First-principles data

Formula; Space group; System; Theory; Remark; Substitution energy E_sub [eV]
ScAlO3; R32; Ge substituting for Al, 1 in 8; LAK; doubtful: it includes the strain energy of another functional's geometry; 5.75